Calculated properties

Calculations on an O atom (neighbours Ga at 1.86 Å (which has 4 O), Zn at 1.91 Å (4 O), Zn at 2.10 Å (5 O), Ga at 2.29 Å (5 O); 2.37 Å from the defect) at an O vacancy (charge +2; the missing O was bonded to 2 In, 1 Ga and 1 Zn; nearest metals Ga at 2.2 Å, Zn at 2.4 Å, In at 2.4 Å, In at 3.0 Å and Zn at 3.4 Å) in a-InGaZnO4 with r²SCAN with half a core hole (remark: such values missed their lab check; a learned potential made the glass) yield an oxygen K-edge absorption threshold shift ΔE relative to the same atom in the absence of the defect of -0.71 eV and an O K-edge NEXAFS centroid shift referenced to the same atom without the defect of -0.43 eV.